Q: What does optB88-vdW give for Ag2CeN2 (P-3m1) (+1.2% biaxial strain in the (0001) plane)?
A: The theoretical E_gap is 0.00 eV.

Q: What does MS2 give for Br2FHSr2 (P-4m2) (on the lattice of Ba2HFBr2)?
A: The theoretical E_gap is 4.66 eV.

Task: estimate the r2SCAN result for trirutile O6Ta2V (+1% biaxial strain in the (001) plane) (remark: not the ground state).
Answer: theoretical E_gap 0.33 eV

Q: What does sX-LDA give for Pb3CdS4 (P4/mmm) (P4mm order)?
A: The theoretical E_gap is 0.39 eV.